{"formula": "H4MnO2Cl2", "sg": "C2/m", "case": "Al substituting for Mn, 1 in 4", "xc": "PBEsol+U", "remark": "not the ground state", "total spin magnetic moment of the cell [μB]": 14, "maximum local spin moment [μB]": 4.421}
{"formula": "TiSi2O6", "sg": "C2", "case": "V substituting for Ti, 1 in 4", "xc": "PBEsol", "total spin magnetic moment of the cell [μB]": 1, "maximum local spin moment [μB]": 0.884}